PBE0 gives wurtzite BN (at 9 GPa) a calculated energy gap of 7.30 eV. Experimentally, BN (hexagonal, P63/mmc) at ambient pressure has a band gap of 6.4 eV (approximate).